Computed values

Formula & System & Method & Remark & Result \\
\hline
the gas-phase reaction Ru(cyclo[CHCHCHCHN])(EtCp) + Si(CH3)(OSiH3)3 → Ru(cyclo[CHCHCHCHN])(CH3) + Si(OSiH3)3(cyclo[C(CH2CH3)CHCHCHCH]) & second reactant: a molecular model of a methyl; surface modeled: a low-k organosilicate & PW6B95-D3(BJ)//ωB97X-D3(BJ) & not checked against measurements & singlet TS enthalpy at 298 K with respect to the isolated reactants (step 2 of 2) 302.4 kJ/mol \\
gas-phase Cp protonolysis CpTa(CO)4 + HI → TaI(CO)4 + CpH & - & PBE0-D3(BJ)//ωB97X-D3(BJ) & the same calculation in ωB97M-V missed its lab check on activation energies; DFT didn't confirm the whole path; part of the path wasn't followed, so the barrier may be higher & relative enthalpy ΔH of the singlet TS at 298 K (separated reactants as zero) 121.7 kJ/mol \\
homogeneous gas reaction in which WOF4 and BCl3 swap ligands to yield WOClF3 and BCl2F & - & ωB97M-V//ωB97X-D3(BJ) & not checked against measurements & singlet TS enthalpy at 298 K with respect to the isolated reactants (step 2 of 2) 14.9 kJ/mol \\
homogeneous gas reaction in which W(CH3)F5 and Al(CH3)3 swap ligands to yield W(CH3)2F4 and Al(CH3)2F & - & ωB97M-V//ωB97X-D3(BJ) (ωB97X-V for some structures) & not checked against measurements & singlet TS enthalpy at 298 K with respect to the isolated reactants (step 2 of 2) -89.8 kJ/mol \\
reaction in which gaseous WCl6 and Al(N(CH3)2)3 swap ligands to produce gaseous W(N(CH3)2)Cl5 and Al(N(CH3)2)2Cl & - & PW6B95-D3(BJ)//ωB97X-D3(BJ) (ωB97X-V for some structures) & not checked against measurements & singlet TS enthalpy at 298 K with respect to the isolated reactants (step 1 of 2) -9.7 kJ/mol \\
the gas-phase oxidative addition RhCp + PH3 → RhH(PH2)Cp & - & CCSD(T)//ωB97X-D3(BJ) & the same calculation in ωB97M-V missed its lab check on activation energies; one step's saddle wasn't found in DFT; its basis overbinds saddles with such heavy atoms, so the barrier is probably too low & H(TS) − H(separated reactants) at 298 K for triplet step 2 of 2 -128.3 kJ/mol \\
homogeneous gas reaction in which Rh(CH2CHCH2)3 and TiCl4 swap ligands to yield Rh(CH2CHCH2)2Cl and Ti(CH2CHCH2)Cl3 & - & ωB97M-V//ωB97X-D3(BJ) & not checked against measurements; part of the path wasn't followed, so the barrier may be higher; a lower saddle may exist & singlet TS enthalpy at 298 K with respect to the isolated reactants (step 1 of 2) 52.4 kJ/mol \\
protonolysis reaction IrCl3(g) + N2H4(g) → Ir(NH2NH)Cl2(g) + HCl(g) & - & PW6B95-D3(BJ)//ωB97X-D3(BJ) & the same calculation in ωB97M-V missed its lab check on activation energies; strong spin-orbit coupling is left out & H(TS) − H(separated reactants) at 298 K for triplet step 1 of 2 -51.2 kJ/mol \\